DFT results

## CuSe2 [P63/mmc], (10-10) surface, 9.8 Å film
DFT-HSE06 results
work function: 5.40 eV

## tetragonal nickel hafnium germanide (Ni2HfGe2) [No. 129], (100) slab, film 3.8 angstroms in thickness
DFT-PBEsol results
work function: 4.49 eV

## MgLaSc2Pd4 [R-3m], (11-20) surface, 4.6 Å film
DFT-PBEsol results
work function: 3.20 eV

## orthorhombic Ba-Zn-Sn compound BaZnSn2(001) surface [No. 63], film 4.7 angstroms in thickness
DFT-r2SCAN results
work function: 3.60 eV

## trigonal Ni-Cu compound NiCu2(0001) surface [No. 164], film 12.2 angstroms in thickness
HSE12s results
remark: doubtful: the run may have ended in a false, metastable or unconverged electronic or spin state
work function: 4.61 eV

## RuCoNiAl, (100) film, about 7 Å thick, with Ti for the outermost Al
DFT-r2SCAN results
remark: doubtful
work function: 4.42 eV

## tetragonal La-Zr-Ga compound LaZr2Ga2(100) surface [No. 139], film 6.4 angstroms in thickness
DFT-r2SCAN results
work function: 3.32 eV

## rhombohedral Y-Sc-Pd-Sn compound YScPd4Sn2(11-20) surface [No. 166], film 4.6 angstroms in thickness
DFT (LDA) results
work function: 3.50 eV